First-principles data

Within r2SCAN ΔSCF on r2SCAN+rVV10 geometries, a surface Co atom (bonded to 9 Co, and to In of the adsorbate; level with the adsorbate-free surface's top heavy atom; one of 2 alike) beside the adsorbed product of the step InMe3 → InMe2* + Me* on bare Co(0001) slab (surface coverage 1.19 nm⁻²) (remark: its lab check passed, but had no case like this; its calibration, in a metal, may not carry over; the product may have lower forms; about the mean of a spin-split line) is found to have an E_B(Co 2p3/2) (E_F = 0, calibrated to one experimental line) of 778.36 eV.
Within PBEsol ΔSCF on r2SCAN+rVV10 geometries, a Co atom (bonded to 4 C and Co, and to N and Si of the surface) of intact adsorbed dicobalt hexacarbonyl tert-butylacetylene on bare β-Si3N4 (0001) surface (surface coverage 0.67 nm⁻²) (remark: its lab check passed, but had no case like this; the surface is metastable, as it has a lower form; partly dissociated, with a bond stretched by over 18%; its calibration, in a metal, may not carry over; at best metastable, as a reacted form is lower; a bond of the surface opens; less sure for a transition metal in a compound) is found to have a binding energy E_b of the cobalt 2p3/2 level with respect to the vacuum level of the surface without adsorbates (calibrated to one measured line) of 785.27 eV.
A Co atom (in C5H5Co; bonded to 5 C, and to 3 O of the surface) of the adsorbed product of the step O-H* + CoCp2 → O-Co(C5H5)* + CpH on hydroxylated α-Al2O3(0001) surface with 15.3 bridging OH groups per nm² (surface coverage 0.73 nm⁻²) was studied in PBEsol ΔSCF on r2SCAN+rVV10 geometries (remark: its lab check passed, but had no case like this; the program warned about the relaxation's electronic state; its calibration, in a metal, may not carry over; the product may have lower forms; less sure, as electrons probably drifted into a level that the hole pulls down; about the mean of a spin-split line; functionals disagree widely; less sure for a transition metal in a compound), where its binding energy E_b of the cobalt 2p3/2 level with respect to the vacuum level of the surface without adsorbates (calibrated to one measured line) equals 783.56 eV.
Within r2SCAN ΔSCF on r2SCAN+rVV10 geometries, a Co atom (bonded to H, 4 C and Co, and to Rh of the surface) of intact adsorbed dicobalt hexacarbonyl tert-butylacetylene on bare Rh(111) slab (surface coverage 1.01 nm⁻²) (remark: its lab check passed, but had no case like this; partly dissociated, with a bond stretched by over 18%; its calibration, in a metal, may not carry over; at best metastable, as a reacted form is lower; less sure for a transition metal in a compound) is found to have an E_B(Co 2p3/2) (E_F = 0, calibrated to one experimental line) of 778.81 eV.